Calculated properties

Q: What does DFT-LDA give for monoclinic PbSi5C3Ge3 (Cm)?
A: The density of states within about 0.4 eV of the Fermi level is 0.188 states/eV per atom.

Q: What does DFT (PBE) give for an atomically thin sheet of InTe (constrained to the InSe lattice)?
A: The lowest optical phonon at the zone centre (negative if imaginary) is 31.11 cm⁻¹.